When ZrGe2 in P6222 is calculated with HSE (remark: doubtful: it includes the strain energy of another functional's geometry), the heat of formation is -0.56 eV/atom.